Simulation summary

Formula, System, Functional, Remark, Result
"clean, atomically flat CsCl-type IrAl(110) surface", 101 Å² surface cell, PBEsol + Boltzmann transport, the same calculation in r2SCAN missed its lab check on pure metals, "diffuseness 1 - p of electron scattering (share of drift momentum lost, 0 if specular) 0.233; added resistivity times thickness per surface of a thick film (averaged over current directions) 9.51 μΩ cm nm; added resistivity times thickness per surface of a thick film (current along [001]) 1.03 μΩ cm nm; added resistivity times thickness per surface of a thick film (current along [1-10]) 17.75 μΩ cm nm; diffuseness 1 - p of electron scattering (share of drift momentum lost, 0 if specular) (before relaxation) 0.246; added resistivity times thickness per surface of a thick film (if it were fully diffuse) 40.83 μΩ cm nm"
"CsCl-type ScAl(110) + 16.3 O/nm² (random deposition, annealed)", "mean of 2 samples, 128 Å² surface cell", r²SCAN + Boltzmann transport, this method missed its lab check on pure metals; the bare face reconstructs in this cell, "diffuseness 1 - p of electron scattering (share of drift momentum lost, 0 if specular) 0.456; added resistivity times thickness per surface of a thick film (averaged over current directions) 17.21 μΩ cm nm; added resistivity times thickness per surface of a thick film (current along [001]) 16.71 μΩ cm nm; added resistivity times thickness per surface of a thick film (current along [1-10]) 17.69 μΩ cm nm"
Os2Al3-type Ru2Al3(110) with one N adatom per surface cell, 155 Å² surface cell, r²SCAN + Boltzmann transport, this method missed its lab check on pure metals, "diffuseness 1 - p of electron scattering (share of drift momentum lost, 0 if specular) 0.539; added resistivity times thickness per surface of a thick film (averaged over current directions) 27.47 μΩ cm nm; added resistivity times thickness per surface of a thick film (current along [1-10]) 22.01 μΩ cm nm; added resistivity times thickness per surface of a thick film (current along [001]) 32.88 μΩ cm nm; diffuse-scattering cross-section per defect 18.8 Å²; rise in resistivity times thickness over the clean surface's, scaled to one defect per nm² 9.56 μΩ cm nm"
Al-terminated CsCl-type NiAl(100) roughened by 0.75 monolayer of its own atoms on random lattice sites, "mean of 2 samples, 131 Å² surface cell", r²SCAN + Boltzmann transport, this method missed its lab check on pure metals, "diffuseness 1 - p of electron scattering (share of drift momentum lost, 0 if specular) 0.863; added resistivity times thickness per surface of a thick film 9.82 μΩ cm nm"
fcc-Cu(111) + 1 N adatom/cell, 89 Å² surface cell, PBEsol + Boltzmann transport, the same calculation in r2SCAN missed its lab check, "diffuseness 1 - p of electron scattering (share of drift momentum lost, 0 if specular) 0.550; added resistivity times thickness per surface of a thick film 6.35 μΩ cm nm; diffuse-scattering cross-section per defect 30.9 Å²; rise in resistivity times thickness over the clean surface's, scaled to one defect per nm² 3.57 μΩ cm nm"
bcc Mo(110) roughened by a two-layer-high mound of about one monolayer of its own atoms, 112 Å² surface cell, PBEsol + Boltzmann transport, the same calculation in r2SCAN missed its lab check, "diffuseness 1 - p of electron scattering (share of drift momentum lost, 0 if specular) 0.774; added resistivity times thickness per surface of a thick film (averaged over current directions) 7.94 μΩ cm nm; added resistivity times thickness per surface of a thick film (current along [001]) 9.09 μΩ cm nm; added resistivity times thickness per surface of a thick film (current along [1-10]) 6.77 μΩ cm nm"
body-centred cubic tungsten (110) surface carrying one carbon adatom per surface cell, 114 Å² surface cell, r²SCAN + Boltzmann transport, this method missed its lab check, "diffuseness 1 - p of electron scattering (share of drift momentum lost, 0 if specular) 0.319; added resistivity times thickness per surface of a thick film (averaged over current directions) 4.64 μΩ cm nm; added resistivity times thickness per surface of a thick film (current along [001]) 5.99 μΩ cm nm; added resistivity times thickness per surface of a thick film (current along [1-10]) 3.30 μΩ cm nm; diffuse-scattering cross-section per defect 31.7 Å²; rise in resistivity times thickness over the clean surface's, scaled to one defect per nm² 4.60 μΩ cm nm"
CsCl-type OsAl(110) roughened by 0.5 monolayer of its own atoms on random lattice sites, "mean of 2 samples, 102 Å² surface cell", LAK + Boltzmann transport, the same calculation in r2SCAN missed its lab check on pure metals; the bare face reconstructs in this cell, "diffuseness 1 - p of electron scattering (share of drift momentum lost, 0 if specular) 0.750; added resistivity times thickness per surface of a thick film (averaged over current directions) 8.31 μΩ cm nm; added resistivity times thickness per surface of a thick film (current along [001]) 4.89 μΩ cm nm; added resistivity times thickness per surface of a thick film (current along [1-10]) 11.73 μΩ cm nm"
Mo/Si-terminated A15 Mo3Si(100) roughened by a half-monolayer strip of its own atoms between two straight steps, "steps about 14.7 Å apart, 143 Å² surface cell", PBEsol + Boltzmann transport, the same calculation in r2SCAN missed its lab check on pure metals, "diffuseness 1 - p of electron scattering (share of drift momentum lost, 0 if specular) 0.509; added resistivity times thickness per surface of a thick film (averaged over current directions) 10.10 μΩ cm nm; added resistivity times thickness per surface of a thick film (current along [010], parallel to the steps) 4.21 μΩ cm nm; added resistivity times thickness per surface of a thick film (current along [001], across the steps) 15.88 μΩ cm nm"
Al-terminated C2/m CuAl(001) roughened by 0.5 monolayer of its own atoms on random lattice sites, "mean of 2 samples, cut with its top layer 0.22 Å above the next (Al) layer, termination variant 1, 146 Å² surface cell, cell with β = 125°", LAK + Boltzmann transport, the same calculation in r2SCAN missed its lab check on pure metals; the bare face reconstructs in this cell, "diffuseness 1 - p of electron scattering (share of drift momentum lost, 0 if specular) 0.871; added resistivity times thickness per surface of a thick film (averaged over current directions) 20.48 μΩ cm nm; added resistivity times thickness per surface of a thick film (current along [010]) 16.41 μΩ cm nm; added resistivity times thickness per surface of a thick film (current along [100]) 24.54 μΩ cm nm"
"Si-terminated MnP-type NiSi(011) with a flat, clean surface", "cut with its top layer 0.78 Å above the next (Ni) layer, primitive surface cell", r²SCAN + Boltzmann transport, this method missed its lab check on pure metals, "diffuseness 1 - p of electron scattering (share of drift momentum lost, 0 if specular) 0.900; added resistivity times thickness per surface of a thick film (averaged over current directions) 20.26 μΩ cm nm; added resistivity times thickness per surface of a thick film (current along [100]) 11.32 μΩ cm nm; added resistivity times thickness per surface of a thick film (current along [01-1]) 29.18 μΩ cm nm; diffuseness 1 - p of electron scattering (share of drift momentum lost, 0 if specular) (before relaxation) 0.899; added resistivity times thickness per surface of a thick film (if it were fully diffuse) 22.52 μΩ cm nm"
Al-terminated θ-CuAl2(001) surface with one N adatom per supercell, 144 Å² surface cell, PBEsol + Boltzmann transport, the same calculation in r2SCAN missed its lab check on pure metals, "diffuseness 1 - p of electron scattering (share of drift momentum lost, 0 if specular) 0.341; added resistivity times thickness per surface of a thick film 6.47 μΩ cm nm; diffuse-scattering cross-section per defect 24.3 Å²; rise in resistivity times thickness over the clean surface's, scaled to one defect per nm² 4.61 μΩ cm nm"
O/Al(100) (fcc Al) at 7.8 O atoms/nm² after random deposition and annealing, "mean of 2 samples, 128 Å² surface cell", LAK + Boltzmann transport, the same calculation in r2SCAN missed its lab check, "diffuseness 1 - p of electron scattering (share of drift momentum lost, 0 if specular) 0.741; added resistivity times thickness per surface of a thick film 8.59 μΩ cm nm"
"CsCl-type RhAl(110) + 4.0 O/nm² (random deposition, annealed)", "mean of 2 samples, 100 Å² surface cell", r²SCAN + Boltzmann transport, this method missed its lab check on pure metals; a wider cell would probably scatter more, "diffuseness 1 - p of electron scattering (share of drift momentum lost, 0 if specular) 0.509; added resistivity times thickness per surface of a thick film (averaged over current directions) 14.42 μΩ cm nm; added resistivity times thickness per surface of a thick film (current along [001]) 19.35 μΩ cm nm; added resistivity times thickness per surface of a thick film (current along [1-10]) 9.47 μΩ cm nm"
"Si-terminated CsCl-type OsSi(100) with a flat, clean surface", primitive surface cell, PBEsol + Boltzmann transport, the same calculation in r2SCAN missed its lab check on pure metals, "diffuseness 1 - p of electron scattering (share of drift momentum lost, 0 if specular) 0.799; added resistivity times thickness per surface of a thick film 18.88 μΩ cm nm; diffuseness 1 - p of electron scattering (share of drift momentum lost, 0 if specular) (before relaxation) 0.839; added resistivity times thickness per surface of a thick film (if it were fully diffuse) 23.61 μΩ cm nm"
"Si-terminated C11b MoSi2(112) with a flat, clean surface", "cut with its top layer 0.65 Å above the next (Mo) layer, primitive surface cell", r²SCAN + Boltzmann transport, this method missed its lab check on pure metals, "diffuseness 1 - p of electron scattering (share of drift momentum lost, 0 if specular) 0.752; added resistivity times thickness per surface of a thick film (averaged over current directions) 92.31 μΩ cm nm; added resistivity times thickness per surface of a thick film (current along [11-1]) 166.72 μΩ cm nm; added resistivity times thickness per surface of a thick film (current along [1-10]) 20.01 μΩ cm nm; diffuseness 1 - p of electron scattering (share of drift momentum lost, 0 if specular) (before relaxation) 0.774; added resistivity times thickness per surface of a thick film (if it were fully diffuse) 122.77 μΩ cm nm"
MnP-type RhSi(010) with one adsorbed C atom per cell, 142 Å² surface cell, PBEsol + Boltzmann transport, the same calculation in r2SCAN missed its lab check on pure metals, "diffuseness 1 - p of electron scattering (share of drift momentum lost, 0 if specular) 0.900; added resistivity times thickness per surface of a thick film (averaged over current directions) 172.42 μΩ cm nm; added resistivity times thickness per surface of a thick film (current along [100]) 289.33 μΩ cm nm; added resistivity times thickness per surface of a thick film (current along [001]) 55.54 μΩ cm nm; diffuse-scattering cross-section per defect 23.5 Å²; rise in resistivity times thickness over the clean surface's, scaled to one defect per nm² 45.05 μΩ cm nm"
D513 Ni2Al3(11-20) roughened by a half-monolayer strip of its own atoms between two straight steps, "steps about 13.9 Å apart, 135 Å² surface cell", PBEsol + Boltzmann transport, the same calculation in r2SCAN missed its lab check on pure metals, "diffuseness 1 - p of electron scattering (share of drift momentum lost, 0 if specular) 0.396; added resistivity times thickness per surface of a thick film (averaged over current directions) 11.00 μΩ cm nm; added resistivity times thickness per surface of a thick film (current along [0001], parallel to the steps) 7.93 μΩ cm nm; added resistivity times thickness per surface of a thick film (current along [1-100], across the steps) 14.09 μΩ cm nm"
hcp Ru(0001) with an ordered adlayer of one O atom per two primitive surface cells, "p(2×1) pattern, 13 Å² surface cell", LAK + Boltzmann transport, the same calculation in r2SCAN missed its lab check; the layer's order was imposed, "diffuseness 1 - p of electron scattering (share of drift momentum lost, 0 if specular) 0.325; added resistivity times thickness per surface of a thick film 2.33 μΩ cm nm"
fcc Cu(110) capped with a thin melt-quenched SiC layer, "layer of 44 atoms per nm², mean of 2 samples, 108 Å² surface cell", LAK + Boltzmann transport, the same calculation in r2SCAN missed its lab check; a learned potential made the layer, "diffuseness 1 - p of electron scattering (share of drift momentum lost, 0 if specular) 0.978; added resistivity times thickness per surface of a thick film (averaged over current directions) 12.89 μΩ cm nm; added resistivity times thickness per surface of a thick film (current along [1-10]) 13.41 μΩ cm nm; added resistivity times thickness per surface of a thick film (current along [001]) 12.36 μΩ cm nm"
Si-terminated fluorite NiSi2(111) under a thin melt-quenched SiO2 layer, "layer of 40 atoms per nm², mean of 2 samples, cut with its top layer 0.78 Å above the next (Ni) layer, 151 Å² surface cell", LAK + Boltzmann transport, the same calculation in r2SCAN missed its lab check on pure metals; a learned potential made the layer, "diffuseness 1 - p of electron scattering (share of drift momentum lost, 0 if specular) 0.723; added resistivity times thickness per surface of a thick film 22.64 μΩ cm nm"
fcc-Rh(110) + 1 N adatom/cell, 123 Å² surface cell, r²SCAN + Boltzmann transport, this method missed its lab check, "diffuseness 1 - p of electron scattering (share of drift momentum lost, 0 if specular) 0.593; added resistivity times thickness per surface of a thick film (averaged over current directions) 3.54 μΩ cm nm; added resistivity times thickness per surface of a thick film (current along [1-10]) 2.90 μΩ cm nm; added resistivity times thickness per surface of a thick film (current along [001]) 4.18 μΩ cm nm; diffuse-scattering cross-section per defect 10.4 Å²; rise in resistivity times thickness over the clean surface's, scaled to one defect per nm² 0.62 μΩ cm nm"
Al-terminated θ-CuAl2(001) under a thin melt-quenched TiN layer, "layer of 44 atoms per nm², mean of 2 samples, 144 Å² surface cell", LAK + Boltzmann transport, "the same calculation in r2SCAN missed its lab check on pure metals; a learned potential made the layer; so thin a layer can crystallize, which makes the result depend on the cell", "diffuseness 1 - p of electron scattering (share of drift momentum lost, 0 if specular) 0.653; added resistivity times thickness per surface of a thick film 13.21 μΩ cm nm"
"fluorite AuAl2(110) with a flat, clean surface", 153 Å² surface cell, PBEsol + Boltzmann transport, the same calculation in r2SCAN missed its lab check on pure metals; the bare face reconstructs in this cell, "diffuseness 1 - p of electron scattering (share of drift momentum lost, 0 if specular) 0.289; added resistivity times thickness per surface of a thick film (averaged over current directions) 5.07 μΩ cm nm; added resistivity times thickness per surface of a thick film (current along [1-10]) 3.40 μΩ cm nm; added resistivity times thickness per surface of a thick film (current along [001]) 6.70 μΩ cm nm; diffuseness 1 - p of electron scattering (share of drift momentum lost, 0 if specular) (before relaxation) 0.229; added resistivity times thickness per surface of a thick film (if it were fully diffuse) 17.57 μΩ cm nm"
thin melt-and-quench Si3N4 overlayer on the (110) surface of bcc Mo, "layer of 50 atoms per nm², mean of 2 samples, 112 Å² surface cell", PBEsol + Boltzmann transport, the same calculation in r2SCAN missed its lab check; a learned potential made the layer, "diffuseness 1 - p of electron scattering (share of drift momentum lost, 0 if specular) 0.756; added resistivity times thickness per surface of a thick film (averaged over current directions) 7.75 μΩ cm nm; added resistivity times thickness per surface of a thick film (current along [001]) 8.98 μΩ cm nm; added resistivity times thickness per surface of a thick film (current along [1-10]) 6.50 μΩ cm nm"
fcc-Ir(111) + 1 Al adatom/cell, 102 Å² surface cell, LAK + Boltzmann transport, the same calculation in r2SCAN missed its lab check, "diffuseness 1 - p of electron scattering (share of drift momentum lost, 0 if specular) 0.670; added resistivity times thickness per surface of a thick film 3.96 μΩ cm nm; diffuse-scattering cross-section per defect 19.6 Å²; rise in resistivity times thickness over the clean surface's, scaled to one defect per nm² 1.16 μΩ cm nm"
"Al-terminated Cmmm Al2Ti(010) with a flat, clean surface", "cut with its top layer 1.89 Å above the next (Ti) layer, primitive surface cell, with the a axis shorter than b", LAK + Boltzmann transport, the same calculation in r2SCAN missed its lab check on pure metals, "diffuseness 1 - p of electron scattering (share of drift momentum lost, 0 if specular) 0.064; added resistivity times thickness per surface of a thick film (averaged over current directions) 2.48 μΩ cm nm; added resistivity times thickness per surface of a thick film (current along [100]) 2.61 μΩ cm nm; added resistivity times thickness per surface of a thick film (current along [001]) 2.32 μΩ cm nm; diffuseness 1 - p of electron scattering (share of drift momentum lost, 0 if specular) (before relaxation) 0.072; added resistivity times thickness per surface of a thick film (if it were fully diffuse) 38.81 μΩ cm nm"
CsCl-type ScAl with its (110) face coated by a thin layer of melt-quenched Al2O3, "layer of 51 atoms per nm², mean of 2 samples, 128 Å² surface cell", PBEsol + Boltzmann transport, the same calculation in r2SCAN missed its lab check on pure metals; a learned potential made the layer; the bare face reconstructs in this cell, "diffuseness 1 - p of electron scattering (share of drift momentum lost, 0 if specular) 0.447; added resistivity times thickness per surface of a thick film (averaged over current directions) 16.95 μΩ cm nm; added resistivity times thickness per surface of a thick film (current along [001]) 16.77 μΩ cm nm; added resistivity times thickness per surface of a thick film (current along [1-10]) 17.13 μΩ cm nm"
"Si-terminated fluorite CoSi2(111) with 6.8 N atoms per nm², deposited at random and annealed", "mean of 2 samples, cut with its top layer 0.77 Å above the next (Co) layer, 147 Å² surface cell", LAK + Boltzmann transport, the same calculation in r2SCAN missed its lab check on pure metals; some of the deposited atoms didn't stay, "diffuseness 1 - p of electron scattering (share of drift momentum lost, 0 if specular) 0.693; added resistivity times thickness per surface of a thick film 13.21 μΩ cm nm"
fcc Rh(111) capped with a thin melt-quenched TiN layer, "layer of 44 atoms per nm², mean of 2 samples, 100 Å² surface cell", r²SCAN + Boltzmann transport, "this method missed its lab check; a learned potential made the layer; so thin a layer can crystallize, which makes the result depend on the cell", "diffuseness 1 - p of electron scattering (share of drift momentum lost, 0 if specular) 0.818; added resistivity times thickness per surface of a thick film 4.24 μΩ cm nm"
CsCl-type RuSi(110) roughened by a half-monolayer strip of its own atoms between two straight steps, "steps about 12.4 Å apart, 72 Å² surface cell", r²SCAN + Boltzmann transport, this method missed its lab check on pure metals, "diffuseness 1 - p of electron scattering (share of drift momentum lost, 0 if specular) 0.462; added resistivity times thickness per surface of a thick film (averaged over current directions) 15.16 μΩ cm nm; added resistivity times thickness per surface of a thick film (current along [001], parallel to the steps) 9.24 μΩ cm nm; added resistivity times thickness per surface of a thick film (current along [1-10], across the steps) 20.90 μΩ cm nm"
"Pnma Ru2Si(010) with a flat, clean surface", primitive surface cell, r²SCAN + Boltzmann transport, this method missed its lab check on pure metals, "diffuseness 1 - p of electron scattering (share of drift momentum lost, 0 if specular) 0.472; added resistivity times thickness per surface of a thick film (averaged over current directions) 17.64 μΩ cm nm; added resistivity times thickness per surface of a thick film (current along [100]) 14.26 μΩ cm nm; added resistivity times thickness per surface of a thick film (current along [001]) 20.88 μΩ cm nm; diffuseness 1 - p of electron scattering (share of drift momentum lost, 0 if specular) (before relaxation) 0.489; added resistivity times thickness per surface of a thick film (if it were fully diffuse) 37.35 μΩ cm nm"